{"formula": "Pd₃Cu", "case": "film with its surfaces parallel to the (0001) planes, about 9 Å thick", "xc": "PBEsol", "electron work function [eV]": 5.23}
{"formula": "(010)-oriented RuRh₂Co₂Al₅ surface", "sg": "Cm", "case": "6.2 Å film", "xc": "GAM", "electron work function [eV]": 4.62}
{"formula": "TaVB4", "sg": "P6/mmm", "case": "(11-20) surface, 6.1 Å film", "xc": "r2SCAN", "electron work function [eV]": 5.04}
{"formula": "V2Se", "sg": "P4/nmm", "case": "sheet, 3 layers", "xc": "HSE06+D3(BJ)", "electron work function [eV]": 4.04}
{"formula": "(101̄0)-oriented Sc₃GaO surface", "sg": "P6₃/mmc", "case": "21.0 Å film", "xc": "HSE06", "electron work function [eV]": 3.95}
{"formula": "(100)-oriented Hf₂WSi₂ surface", "sg": "P4/mbm", "case": "6.6 Å film", "xc": "r2SCAN", "electron work function [eV]": 4.11}
{"formula": "(112̄0)-oriented TiNbNi₂Zn₂ surface", "sg": "P3̄m1", "case": "8.5 Å film", "xc": "HSE12", "electron work function [eV]": 4.75}
{"formula": "Ti₂Rh₃Cu", "case": "film with its surfaces parallel to the (101̄0) planes, about 7 Å thick ({211} on the underlying cubic axes)", "xc": "HSEsol", "electron work function [eV]": 4.16}